Computed values

Within TM, the (010) surface of TaNiP [Pnma] (3.6 Å film) is found to have a density of states within about 0.2 eV of the Fermi level of 0.592 states/eV per atom. Within GGA-PBEsol, ErCu2Si2 [I4/mmm] is found to have a density of states within about 0.2 eV of the Fermi level of 1.649 states/eV per atom, a spin polarisation near the Fermi level of -83.89 % and a largest spin moment on one atom of 2.542 μB.